compound, symmetry, case, theory, remark, result
La3Pd2, "I4/mmm, No. 139", -, SevenNet-l3i5 (machine-learned potential), doubtful: it relaxed to a cell whose proportions differ from the given one's by over 8%; without LO-TO splitting, top zone-centre optical mode 104 cm^-1
BaHgAsF, P4/nmm, at 3 GPa, SCAN, -, calculated bandgap 0.00 eV
PdCo3GeSi3, "R3, No. 146", pressure: 20 GPa, HSE12, -, average DOS within approximately ±0.2 eV of the Fermi level 0.251 states/eV per atom
HfZrV2Se8, "P2/m, No. 10", pressure: 4 GPa, rev-vdW-DF2, -, longest center-to-vertex distance in the Hf coordination polyhedron 2.628 Å; ΔV/V0 -8.220 %
Pt8Zr, "I4/mmm, No. 139", -, GGA-PBEsol, -, E_form -0.51 eV per atom
Cd7MgS7Se, "R3m, No. 160", -, r2SCAN meta-GGA, -, E_form -0.88 eV per atom
L12 TiPt3, -, -3% uniaxial deformation along [110], LAK, doubtful, average DOS within approximately ±0.2 eV of the Fermi level 0.380 states/eV per atom
MoCo2IrSi5, "Cm, No. 8", -, MACE-MPA-0 (machine-learned potential), -, lowest q = 0 optical phonon frequency ν_opt (minus sign if imaginary) 90.70 cm^-1